Simulation summary

Calculations on the (011) surface plane of C54-titanium disilicide with DFT (r2SCAN) yield a surface energy γ of 2.01 J m⁻².
Calculations on the (130) surface plane of YCu₄Al (Cmmm) with DFT (r2SCAN) yield a surface energy γ of 1.65 J m⁻².
Calculations on the (100) surface plane of Zr₃Ga₂ (P4/mbm) with DFT (r2SCAN) yield a surface energy γ of 1.90 J m⁻².
Calculations on the (110) surface plane of In₂V₂O₇ (Fd3̄m) with DFT (r2SCAN) yield a surface energy γ of 1.00 J m⁻².
With DFT (r2SCAN), we obtain for the (21-30) surface of ThIrGa (P-62m) a surface energy γ of 1.53 J m⁻².
With DFT (r2SCAN), we obtain for the (201) surface plane of MgInAlO₄ (Cmcm) a surface energy γ of 1.48 J m⁻².
Calculations on the (110) surface plane of cobalt orthosilicate (Fd3̄m) with DFT (r2SCAN) yield a surface energy γ of 1.33 J m⁻².
With RPBE, we obtain for the (21̄1̄3) surface plane of Mo₃Se₄ (R3̄) a surface energy γ of 0.20 J m⁻².
With r2SCAN+rVV10, we obtain for the (310) surface plane of Ta₂CrB₂ (P4/mbm) (non-spin-polarized) a surface energy γ of 4.28 J m⁻².
With r2SCAN+rVV10, we obtain for the (100) surface plane of In₄GeSe₄ (Pa3̄) a surface energy γ of 0.64 J m⁻².
Calculations on the (001) surface plane of raspite (lead tungstate) with DFT (r2SCAN) yield a surface energy γ of 0.25 J m⁻².
With DFT (r2SCAN), we obtain for the (110) surface plane of Rh₄Pt₅ (I4/mmm) a surface energy γ of 2.19 J m⁻².